DFT results

## an O vacancy with added S near the interface of amorphous Al2O3 on amorphous In3GaZn2O8, 0.4 Å into the amorphous Al2O3 from interface 1
TASK results
remark: one site in one model; the same calculation in HSE06 missed its lab check
transition level above valence band of amorphous In3GaZn2O8 (+2/0): 0.68 eV

## defect complex of an oxygen vacancy and an added hydrogen atom near the a-HfO2/a-In3GaZn2O8 heterointerface, 0.1 Å into the a-HfO2 from interface 1
HISS results
remark: one site in one model; one charge is only metastable; the glass itself may hold the carrier; the passivant doesn't stay bonded at the defect; includes a wider rearrangement of the stack; the same calculation in HSE06 missed its lab check
transition level above valence band of amorphous In3GaZn2O8 (+3/+2): 4.03 eV
transition level above valence band of amorphous In3GaZn2O8 (+3/+1): 3.41 eV